DFT results

Q: What does PBEsol on HSE06 geometries give for the hydrogen–vacancy complex (H_i–V_N) in β-N4Si3 (charge +1, spin 1/2, on the N site with 3 Si at a mean 1.73 Å, about Cs symmetry, nucleus: N with 3 Si at 1.71 to 1.75 Å, 1.71 Å from the atom with the most spin, mean of 2 alike) (remark: this charge is never the stable one)?
A: The ¹⁴N Fermi contact hyperfine constant is 9.99 MHz, the ¹⁴N dipolar HFCC A_dip (A∥ = A_iso + 2A_dip) is 1.92 MHz, the ¹⁴N quadrupole coupling constant e²qQ/h is -2.12 MHz and the spin density integrated over the atom's Voronoi cell is 0.040 electrons.